Calculated properties

[MACE-MPA-0 (machine-learned potential)] SrIrIn2 in Cmcm, (001) surface, 12.1 Å film: surface energy = 0.75 J/m^2